Computed values

| crystal | case | theory | remark | result |
|---|---|---|---|---|
| Si(111), with one H on each top Si atom | etch step (*Si)SiHF2 + H2O(g) → *SiH + SiHF2(OH)(g) (H2O breaking the last Si-Si back bond), 1.15 nm² cell | HSE06-D3(BJ)//r2SCAN+rVV10 with a ωB97M-V cluster correction | not checked against measurements | binding energy of the reactant to the surface (negative if bound) -0.20 eV; energy of the separated products relative to the separated reactants -1.01 eV; ΔE_rxn from isolated reactants to adsorbed products (before desorption) -1.20 eV; desorption energy of the gas-phase product 0.19 eV |
| α-cristobalite SiO2(101) slab terminated by 4.9 single Si–OH groups per nm² of surface | etch step (*O)3Si(NH2) + H2O(g) → (*O)2Si(NH2)(OH) + *OH (H2O breaking the Si-O back bond), cell area 1.63 nm² | HSE06-D3(BJ)//r2SCAN+rVV10 with a ωB97M-V cluster correction | not checked against measurements | binding energy of the reactant to the surface (negative if bound) -0.52 eV; product energy relative to the separated reactants 0.55 eV |